tetragonal Co4 Fe3 Mn1 (P4/mmm)
functional: r²SCAN
volume: 12 Å³/atom

orthorhombic B3 Be1 Na1 O6 (Pna21)
functional: r²SCAN
calculated least direct gap slope with log volume: -2.79 eV
hydrostatic bulk modulus: 28.1 GPa

tetragonal Ga1 Mn1 Se4 Tl2 (I-4)
functional: r2SCAN+rVV10
mean Bader charge (Tl): 0.58 e
mean Bader charge (Mn): 1.11 e
mean Bader charge (Ga): 1.05 e
mean Bader charge (Se): -0.83 e

rhombohedral Cl6 Pb1 Rb2 Zn1 (R-3)
functional: r2SCAN shifted to the HSE06 gap+SOC
onset of direct absorption at 1 per μm: 4.20 eV
calculated onset above band gap: 0.68 eV
onset of direct absorption at 10 per μm: 4.20 eV
direct absorption at 589 nm: 0.00 per μm
efficiency of an ideal solar cell 0.5 μm thick by direct absorption: 0.0 %

rhombohedral Cr3 Lu1 Mg2 S8 (R-3m)
functional: r²SCAN
nearest neighbours (Mg–S): 2.42 Å
nearest neighbours (Cr–S): 2.44 Å
nearest neighbours (Lu–S): 2.62 Å

quadruple perovskite TmCu3Mn4O12 (Im-3)
functional: r2SCAN+U
remark: 4f levels left out
net moment without 4f moments: 10.00 μB per formula unit
magnetisation without 4f moments: 0.61 T
spin polarisation at Fermi level percent without 4f moments: 100

tetragonal Bi2 Hf4 Ir1 (I4/mcm), Ir-193 Moessbauer spectrometry
functional: r²SCAN
isomer shift against Ir metal (Ir): 1.88 mm/s

Y3NiTe (C2/m)
functional: r2SCAN+rVV10
electrons per atom (filled shells, Te 5p): 4.5
band centre from the Fermi level (filled shells, Te 5p): -4.12 eV

AsOF (Pna21)
functional: r2SCAN+rVV10
energy above hull: 18 meV/atom
cohesive energy: 4.00 eV/atom
density: 3.75 g/cm³

triclinic Mg1 O16 Ti3 V5 (P1)
functional: r2SCAN+U
other spins edge below the valence band top: 2.08 eV
other spins edge above the conduction band bottom: 0.61 eV

monoclinic Cu1 Ga8 Pd2 (C2/m)
functional: r²SCAN
formation energy: -0.2 eV/atom

tetragonal Al6 Mo1 Nb1 (P4/mmm)
functional: r²SCAN
nearest neighbours (Al–Al): 2.70 Å
nearest neighbours (Mo–Al): 2.70 Å
nearest neighbours (Nb–Al): 2.70 Å

triclinic Cl6 K1 Ti1 Tl2 (P-1)
functional: r2SCAN+U+rVV10
volume: 28 Å³/atom

rhombohedral Bi1 C2 Sc4 (R-3m)
functional: r²SCAN
mean interband ε2 from 800 to 2500 nm: 23

tetragonal Ca1 Co4 In6 (I-42m)
functional: r²SCAN
nearest neighbours (Co–Co): 2.36 Å
nearest neighbours (Co–In): 2.61 Å
nearest neighbours (Ca–In): 3.25 Å

monoclinic La4 S22 Y11 (C2/m)
functional: r²SCAN
elastic constant (C11): 117 GPa
elastic constant (C12): 42.0 GPa
elastic constant (C13): 51.0 GPa
elastic constant (C22): 134 GPa
elastic constant (C23): 50.3 GPa
elastic constant (C33): 137 GPa